compound	space group	case	method	result
AgHg2AlS4 (110)	No. 121	slab: large	the study of adsorption in HSE06 (starting from r2SCAN's structures)	H adsorption energy (HSE06) 0.41 eV
Ba3FeTa2O9	No. 164	-	r2SCAN	maximum local magnetic moment 3.43 μ_B; J_s 0.00 T
Ni3Pd4 (111)	No. 12	-	r2SCAN	γ_surf 1.8 J m-2
skutterudite Co2Ge3S3	No. 148	-	r2SCAN	cell volume per atom 16 Å³/atom